Calculated properties

Cd0.875Cr0.125Se (P63mc, no. 186), random alloy / r²SCAN+rVV10 / heat of formation: -0.68 eV/atom